Relaxed structures from a DFT study of cyclo[C(CH3)(NCH3)N(CH3)SiH] adsorbed on Ni/Si-terminated NiSi(010) (axes b < a < c)

They can include metastable forms and reference structures, such as a clean host or a free molecule. Learned potentials proposed many of the starting structures, and made any amorphous part.

A slab (C4H10N2Ni40Si41), relaxed in rev-vdW-DF2 with the first 32 atoms held:
97
Lattice="11.2008 0 0 -5.6004 10.3126 0 0 0 25" pbc="T T F"
Ni 1.742 0.04 6
Ni 7.342 0.04 6
Si -0.473 0.931 6
Si 5.128 0.931 6
Ni 1.058 2.618 6
Ni 6.659 2.618 6
Si 3.273 3.509 6
Si 8.873 3.509 6
Ni 1.742 5.196 6
Ni 7.343 5.196 6
Si -0.473 6.087 6
Si 5.128 6.087 6
Ni 1.058 7.774 6
Ni 6.659 7.774 6
Si -2.328 8.666 6
Si 3.273 8.666 6
Si 2.328 1.647 7.682
Si 7.928 1.647 7.682
Ni -1.058 2.538 7.682
Ni 4.542 2.538 7.682
Si 0.473 4.225 7.682
Si 6.073 4.225 7.682
Ni -1.742 5.117 7.682
Ni 3.858 5.117 7.682
Si -3.273 6.803 7.682
Si 2.328 6.803 7.682
Ni -1.058 7.695 7.682
Ni 4.542 7.695 7.682
Si 0.473 9.382 7.682
Si 6.073 9.382 7.682
Ni -1.742 10.273 7.682
Ni 3.858 10.273 7.682
Ni 1.733 0.052 9.345
Ni 1.059 2.628 9.35
Ni 6.644 2.63 9.349
Si 8.841 3.526 9.322
Si -0.428 6.094 9.32
Si -2.363 8.685 9.313
Ni 7.356 0.037 9.361
Si -0.462 0.907 9.35
Si 5.115 0.95 9.351
Si 3.274 3.529 9.361
Ni 1.775 5.214 9.374
Ni 7.317 5.212 9.388
Si 5.097 6.085 9.387
Ni 1.094 7.789 9.392
Ni 6.626 7.778 9.361
Si 3.295 8.659 9.367
Ni -1.054 2.541 10.933
Ni -1.066 7.713 10.924
Si 7.985 1.641 10.989
Ni 4.489 2.546 11.042
Si 0.442 4.245 11.012
Ni -1.705 5.133 10.956
Si -3.223 6.846 10.998
Si 0.404 9.425 10.991
Si 6.069 9.353 11.043
Ni -1.768 10.287 11.019
Si 2.269 1.599 11.062
Si 6.051 4.196 11.055
Si 2.358 6.805 11.095
Ni 4.513 7.677 11.118
Ni 3.882 10.233 11.072
Ni 3.908 5.145 11.173
Ni 7.278 0.112 12.498
Ni 6.711 2.619 12.526
Ni 7.471 5.194 12.45
Ni 1.001 7.862 12.502
Ni 1.696 0.021 12.632
Si -0.44 0.944 12.648
Ni 0.966 2.661 12.57
Si 8.872 3.437 12.65
Si 3.038 3.499 12.552
Ni 1.65 5.265 12.587
Si -0.472 6.124 12.645
Ni 6.722 7.814 12.648
Si -2.338 8.631 12.647
Si 5.164 0.937 12.678
Si 5.388 6.015 12.775
Si 3.148 8.719 12.753
N 3.931 8.775 14.318
H 4.914 3.573 14.386
Si 5.624 8.34 14.523
N 5.093 5.656 14.633
H 2.269 9.82 15.133
C 4.794 4.328 15.175
C 5.346 6.661 15.428
C 3.16 9.262 15.47
H 3.764 4.285 15.56
H 6.141 9.217 15.633
H 5.498 4.083 15.984
H 2.81 8.434 16.112
H 3.775 9.944 16.082
C 5.333 6.502 16.913
H 6.135 5.813 17.234
H 4.382 6.068 17.266
H 5.492 7.467 17.409

A slab (C4H10N2Ni40Si41), relaxed in rev-vdW-DF2 with the first 32 atoms held:
97
Lattice="11.2008 0 0 -5.6004 10.3126 0 0 0 25" pbc="T T F"
Ni 1.742 0.04 6
Ni 7.342 0.04 6
Si -0.473 0.931 6
Si 5.128 0.931 6
Ni 1.058 2.618 6
Ni 6.659 2.618 6
Si 3.273 3.509 6
Si 8.873 3.509 6
Ni 1.742 5.196 6
Ni 7.343 5.196 6
Si -0.473 6.087 6
Si 5.128 6.087 6
Ni 1.058 7.774 6
Ni 6.659 7.774 6
Si -2.328 8.666 6
Si 3.273 8.666 6
Si 2.328 1.647 7.682
Si 7.928 1.647 7.682
Ni -1.058 2.538 7.682
Ni 4.542 2.538 7.682
Si 0.473 4.225 7.682
Si 6.073 4.225 7.682
Ni -1.742 5.117 7.682
Ni 3.858 5.117 7.682
Si -3.273 6.803 7.682
Si 2.328 6.803 7.682
Ni -1.058 7.695 7.682
Ni 4.542 7.695 7.682
Si 0.473 9.382 7.682
Si 6.073 9.382 7.682
Ni -1.742 10.273 7.682
Ni 3.858 10.273 7.682
Ni 7.36 0.048 9.329
Si 5.177 0.943 9.311
Si -0.458 0.973 9.328
Si 3.243 3.534 9.314
Si 3.26 8.644 9.347
Si -2.342 8.651 9.331
Ni 1.733 0.048 9.359
Ni 1.036 2.645 9.368
Ni 6.689 2.643 9.371
Si 8.928 3.511 9.418
Ni 1.722 5.205 9.365
Ni 7.371 5.192 9.373
Si -0.481 6.065 9.384
Si 5.126 6.122 9.355
Ni 1.057 7.783 9.382
Ni 6.663 7.781 9.358
Ni 4.52 2.552 10.935
Ni -1.742 10.268 10.901
Ni 3.87 10.288 10.924
Si 2.371 1.675 10.986
Si 6.008 4.25 10.987
Ni 3.852 5.129 10.992
Si -3.206 6.786 11.015
Si 2.331 6.799 11.046
Ni -1.027 7.704 11.02
Si 0.447 9.435 11.029
Si 6.054 9.365 11.019
Si 7.924 1.62 11.053
Si 0.498 4.164 11.106
Ni 4.486 7.732 11.095
Ni -1.106 2.502 11.216
Ni -1.673 5.096 11.179
Ni 1.84 0.054 12.471
Ni 6.565 2.662 12.502
Ni 7.265 5.248 12.511
Ni 6.688 7.773 12.511
Si 5.042 0.944 12.611
Ni 1.127 2.569 12.604
Ni 1.825 5.206 12.594
Si -0.231 6.168 12.615
Ni 1.178 7.913 12.597
Ni 7.2 0.165 12.683
Si -0.314 0.772 12.677
Si 3.252 3.426 12.694
Si 8.678 3.518 12.741
Si 5.155 6.079 12.665
Si -2.369 8.619 12.653
Si 3.293 8.924 12.728
N 4.367 10.013 13.983
Si 8.411 0.579 14.488
N 9.145 3.358 14.584
H 5.962 8.739 14.579
H -2.09 5.452 14.703
C 5.216 9.415 15.037
C 9.105 2.226 15.24
C -1.695 4.604 15.277
H -0.598 4.702 15.334
H -5.433 10.197 15.584
H 4.591 8.835 15.733
H 2.475 10.208 15.789
H -2.121 4.626 16.289
C 9.506 2.189 16.686
H -0.738 2.708 16.854
H 9.585 1.157 17.044
H 8.747 2.692 17.313

A slab (C4H10N2Ni40Si41), relaxed in rev-vdW-DF2 with the first 32 atoms held:
97
Lattice="11.2008 0 0 -5.6004 10.3126 0 0 0 25" pbc="T T F"
Ni 1.742 0.04 6
Ni 7.342 0.04 6
Si -0.473 0.931 6
Si 5.128 0.931 6
Ni 1.058 2.618 6
Ni 6.659 2.618 6
Si 3.273 3.509 6
Si 8.873 3.509 6
Ni 1.742 5.196 6
Ni 7.343 5.196 6
Si -0.473 6.087 6
Si 5.128 6.087 6
Ni 1.058 7.774 6
Ni 6.659 7.774 6
Si -2.328 8.666 6
Si 3.273 8.666 6
Si 2.328 1.647 7.682
Si 7.928 1.647 7.682
Ni -1.058 2.538 7.682
Ni 4.542 2.538 7.682
Si 0.473 4.225 7.682
Si 6.073 4.225 7.682
Ni -1.742 5.117 7.682
Ni 3.858 5.117 7.682
Si -3.273 6.803 7.682
Si 2.328 6.803 7.682
Ni -1.058 7.695 7.682
Ni 4.542 7.695 7.682
Si 0.473 9.382 7.682
Si 6.073 9.382 7.682
Ni -1.742 10.273 7.682
Ni 3.858 10.273 7.682
Ni 1.764 0.048 9.344
Si -0.427 0.934 9.321
Si 8.85 3.525 9.319
Ni 7.331 5.209 9.341
Si -0.454 6.118 9.332
Si 3.254 8.659 9.342
Ni 7.323 0.046 9.394
Si 5.12 0.943 9.359
Ni 1.087 2.631 9.379
Ni 6.639 2.631 9.362
Si 3.297 3.507 9.38
Ni 1.767 5.199 9.364
Si 5.11 6.079 9.373
Ni 1.057 7.793 9.36
Ni 6.65 7.786 9.355
Si -2.327 8.669 9.356
Ni -1.057 2.55 10.949
Si 8 1.69 10.986
Si 0.431 4.249 10.992
Si 6.069 4.213 11.039
Ni -1.733 5.144 10.959
Si -3.284 6.797 11.012
Si 2.359 6.787 11.031
Ni 4.527 7.689 11.021
Si 6.059 9.391 11.028
Ni 3.877 10.268 10.953
Si 2.341 1.618 11.073
Ni 4.517 2.526 11.117
Ni 3.89 5.087 11.128
Ni -1.098 7.698 11.061
Si 0.431 9.368 11.071
Ni -1.721 10.273 11.057
Ni 7.402 0.104 12.461
Ni 0.989 2.664 12.507
Ni 6.805 2.706 12.549
Ni 1.7 5.213 12.527
Ni 6.631 7.803 12.55
Si -0.455 0.914 12.608
Ni 7.386 5.222 12.553
Ni 1.058 7.768 12.554
Si -2.485 8.634 12.648
Si 3.187 8.642 12.647
Ni 1.69 0.081 12.686
Si 5.298 1.023 12.675
Si 3.173 3.463 12.75
Si 8.943 3.539 12.696
Si -0.432 6.02 12.688
Si 5.249 6.062 12.672
N 4.652 0.854 14.445
N 3.734 3.222 14.44
Si 2.794 0.378 14.576
H 3.173 5.239 14.669
H 0.515 9.673 14.713
C 3.795 1.958 15.114
C 5.681 0.188 15.292
C 3.287 4.339 15.295
H 6.488 0.89 15.551
H 2.306 4.146 15.768
H -2.78 9.804 15.795
H 4.031 4.573 16.07
H -0.367 10.081 16.199
C 4.055 2.067 16.607
H 5.022 2.556 16.819
H 4.044 1.086 17.092
H 3.259 2.653 17.08

A slab (C4H10N2Ni40Si41), relaxed in rev-vdW-DF2 with the first 32 atoms held:
97
Lattice="11.2008 0 0 -5.6004 10.3126 0 0 0 25" pbc="T T F"
Ni 1.742 0.04 6
Ni 7.342 0.04 6
Si -0.473 0.931 6
Si 5.128 0.931 6
Ni 1.058 2.618 6
Ni 6.659 2.618 6
Si 3.273 3.509 6
Si 8.873 3.509 6
Ni 1.742 5.196 6
Ni 7.343 5.196 6
Si -0.473 6.087 6
Si 5.128 6.087 6
Ni 1.058 7.774 6
Ni 6.659 7.774 6
Si -2.328 8.666 6
Si 3.273 8.666 6
Si 2.328 1.647 7.682
Si 7.928 1.647 7.682
Ni -1.058 2.538 7.682
Ni 4.542 2.538 7.682
Si 0.473 4.225 7.682
Si 6.073 4.225 7.682
Ni -1.742 5.117 7.682
Ni 3.858 5.117 7.682
Si -3.273 6.803 7.682
Si 2.328 6.803 7.682
Ni -1.058 7.695 7.682
Ni 4.542 7.695 7.682
Si 0.473 9.382 7.682
Si 6.073 9.382 7.682
Ni -1.742 10.273 7.682
Ni 3.858 10.273 7.682
Ni 7.36 0.048 9.329
Si 5.177 0.943 9.311
Si -0.458 0.973 9.328
Si 3.244 3.534 9.314
Si 3.26 8.644 9.347
Si -2.341 8.651 9.331
Ni 1.733 0.048 9.359
Ni 1.036 2.645 9.368
Ni 6.689 2.643 9.371
Si 8.928 3.511 9.418
Ni 1.723 5.205 9.365
Ni 7.372 5.192 9.373
Si -0.481 6.065 9.384
Si 5.126 6.122 9.355
Ni 1.057 7.782 9.382
Ni 6.664 7.781 9.358
Ni 4.521 2.552 10.935
Ni -1.742 10.268 10.901
Ni 3.871 10.288 10.925
Si 2.372 1.675 10.985
Si 6.009 4.25 10.987
Ni 3.853 5.129 10.992
Si -3.206 6.785 11.015
Si 2.332 6.799 11.046
Ni -1.026 7.704 11.02
Si 0.447 9.435 11.029
Si 6.054 9.365 11.019
Si 7.925 1.62 11.053
Si 0.498 4.164 11.106
Ni 4.486 7.731 11.095
Ni -1.105 2.502 11.216
Ni -1.672 5.096 11.179
Ni 1.84 0.054 12.47
Ni 6.566 2.663 12.503
Ni 7.267 5.247 12.513
Ni 6.688 7.773 12.51
Si 5.042 0.944 12.611
Ni 1.128 2.568 12.603
Ni 1.826 5.206 12.594
Si -0.229 6.168 12.614
Ni 1.179 7.913 12.597
Ni 7.2 0.165 12.682
Si -0.314 0.772 12.677
Si 3.253 3.425 12.694
Si 8.68 3.518 12.743
Si 5.156 6.078 12.665
Si -2.369 8.619 12.652
Si 3.294 8.924 12.729
N 4.367 10.015 13.983
Si 8.409 0.578 14.488
N 9.15 3.355 14.585
H 5.962 8.742 14.585
H -2.052 5.451 14.695
C 5.216 9.421 15.04
C 9.102 2.224 15.242
C -1.681 4.598 15.279
H -0.584 4.678 15.355
H -5.433 10.205 15.583
H 4.591 8.845 15.739
H 2.472 10.204 15.787
H -2.124 4.63 16.283
C 9.499 2.187 16.69
H -0.737 2.693 16.855
H 9.566 1.155 17.051
H 8.748 2.704 17.316

A slab (C4H10N2Ni40Si41), relaxed in rev-vdW-DF2 with the first 32 atoms held:
97
Lattice="11.2008 0 0 -5.6004 10.3126 0 0 0 25" pbc="T T F"
Ni 1.742 0.04 6
Ni 7.342 0.04 6
Si -0.473 0.931 6
Si 5.128 0.931 6
Ni 1.058 2.618 6
Ni 6.659 2.618 6
Si 3.273 3.509 6
Si 8.873 3.509 6
Ni 1.742 5.196 6
Ni 7.343 5.196 6
Si -0.473 6.087 6
Si 5.128 6.087 6
Ni 1.058 7.774 6
Ni 6.659 7.774 6
Si -2.328 8.666 6
Si 3.273 8.666 6
Si 2.328 1.647 7.682
Si 7.928 1.647 7.682
Ni -1.058 2.538 7.682
Ni 4.542 2.538 7.682
Si 0.473 4.225 7.682
Si 6.073 4.225 7.682
Ni -1.742 5.117 7.682
Ni 3.858 5.117 7.682
Si -3.273 6.803 7.682
Si 2.328 6.803 7.682
Ni -1.058 7.695 7.682
Ni 4.542 7.695 7.682
Si 0.473 9.382 7.682
Si 6.073 9.382 7.682
Ni -1.742 10.273 7.682
Ni 3.858 10.273 7.682
Ni 7.352 0.046 9.343
Ni 1.74 0.052 9.342
Si 5.145 0.942 9.325
Si -0.455 0.961 9.32
Ni 6.658 2.642 9.341
Si 3.266 3.553 9.346
Si -0.45 6.063 9.346
Si -2.348 8.671 9.322
Ni 1.049 2.64 9.373
Si 8.883 3.514 9.375
Ni 1.746 5.206 9.387
Ni 7.334 5.204 9.386
Si 5.092 6.094 9.397
Ni 1.084 7.772 9.386
Ni 6.639 7.771 9.366
Si 3.271 8.639 9.357
Ni -1.013 7.685 10.94
Ni 3.864 10.29 10.935
Si 2.33 1.616 11.019
Si 7.919 1.654 11.025
Ni 4.514 2.559 10.96
Si 6.046 4.229 11.037
Si -3.195 6.821 10.997
Si 0.417 9.416 10.991
Si 6.057 9.367 10.989
Ni -1.741 10.275 10.972
Ni -1.108 2.506 11.11
Si 0.444 4.193 11.073
Ni -1.706 5.107 11.056
Si 2.339 6.791 11.096
Ni 4.491 7.71 11.145
Ni 3.903 5.147 11.179
Ni 7.17 0.157 12.53
Ni 7.361 5.255 12.514
Ni -3.819 10.304 12.55
Ni 1.018 2.55 12.582
Ni 6.617 2.66 12.557
Si 3.106 3.422 12.58
Ni 1.705 5.216 12.59
Ni 6.76 7.847 12.594
Ni 1.085 7.894 12.581
Si -2.275 8.61 12.628
Si -0.388 0.767 12.668
Si 5.042 0.992 12.704
Si 8.746 3.501 12.705
Si -0.387 6.134 12.682
Si 3.202 8.929 12.681
Si 5.298 6.152 12.789
N 4.382 9.837 13.94
Si 5.792 8.727 14.364
N 4.733 6.157 14.623
H 8.498 0.871 14.663
H 4.534 4.068 14.696
C 9.26 0.179 15.063
C 4.257 4.945 15.295
C 4.867 7.279 15.281
H 3.161 4.962 15.405
H -4.788 9.423 15.549
H 9.966 0.75 15.685
H 3.143 9.74 15.678
H 4.723 4.856 16.287
C 4.472 7.369 16.722
H 3.428 7.041 16.87
H 4.586 8.391 17.099
H 5.104 6.71 17.344

A slab (C4H10N2Ni40Si41), relaxed in rev-vdW-DF2 with the first 32 atoms held:
97
Lattice="11.2008 0 0 -5.6004 10.3126 0 0 0 25" pbc="T T F"
Ni 1.742 0.04 6
Ni 7.342 0.04 6
Si -0.473 0.931 6
Si 5.128 0.931 6
Ni 1.058 2.618 6
Ni 6.659 2.618 6
Si 3.273 3.509 6
Si 8.873 3.509 6
Ni 1.742 5.196 6
Ni 7.343 5.196 6
Si -0.473 6.087 6
Si 5.128 6.087 6
Ni 1.058 7.774 6
Ni 6.659 7.774 6
Si -2.328 8.666 6
Si 3.273 8.666 6
Si 2.328 1.647 7.682
Si 7.928 1.647 7.682
Ni -1.058 2.538 7.682
Ni 4.542 2.538 7.682
Si 0.473 4.225 7.682
Si 6.073 4.225 7.682
Ni -1.742 5.117 7.682
Ni 3.858 5.117 7.682
Si -3.273 6.803 7.682
Si 2.328 6.803 7.682
Ni -1.058 7.695 7.682
Ni 4.542 7.695 7.682
Si 0.473 9.382 7.682
Si 6.073 9.382 7.682
Ni -1.742 10.273 7.682
Ni 3.858 10.273 7.682
Ni 1.737 0.06 9.332
Si 5.123 0.948 9.347
Si 8.842 3.524 9.328
Si -0.431 6.086 9.322
Si -2.356 8.69 9.316
Ni 7.358 0.047 9.364
Si -0.479 0.922 9.362
Ni 1.055 2.625 9.367
Ni 6.647 2.633 9.355
Si 3.266 3.514 9.356
Ni 1.763 5.203 9.362
Ni 7.32 5.209 9.392
Si 5.115 6.088 9.37
Ni 1.093 7.787 9.385
Ni 6.636 7.783 9.361
Si 3.291 8.672 9.365
Ni -1.04 7.707 10.914
Si 7.962 1.648 11.015
Ni 4.5 2.529 11.032
Ni -1.075 2.559 10.972
Si 0.445 4.245 11.026
Ni -1.72 5.129 10.983
Si -3.202 6.836 10.988
Si 0.424 9.423 10.998
Si 6.068 9.383 11.011
Ni -1.759 10.286 11.027
Si 2.268 1.575 11.081
Si 6.033 4.211 11.07
Ni 3.892 5.125 11.093
Si 2.368 6.791 11.066
Ni 4.53 7.688 11.097
Ni 3.884 10.25 11.097
Ni 7.31 0.082 12.52
Si 3.077 3.492 12.547
Ni 7.364 5.258 12.502
Ni 1.026 7.844 12.497
Ni 6.687 2.633 12.553
Ni 0.993 2.659 12.57
Si 8.806 3.51 12.648
Ni 1.678 5.261 12.583
Si -0.453 6.12 12.648
Ni 6.764 7.839 12.577
Si -2.295 8.63 12.637
Si 5.192 0.922 12.685
Si -0.45 0.975 12.664
Si 3.171 8.647 12.724
Ni -3.946 10.299 12.685
Si 5.232 6.17 12.764
N 4.422 6.218 14.375
N 3.977 8.693 14.43
Si 5.895 8.744 14.397
H 4.415 4.122 14.498
H 8.465 0.151 14.741
C 4.637 7.436 15.1
C 4.517 4.99 15.169
C 3.196 9.588 15.325
H -4.987 9.622 15.578
H 5.496 4.879 15.673
H 2.305 9.07 15.709
H 3.71 4.922 15.914
H 3.813 9.956 16.153
C 4.405 7.359 16.592
H 3.366 7.077 16.84
H 5.076 6.607 17.025
H 4.638 8.307 17.085
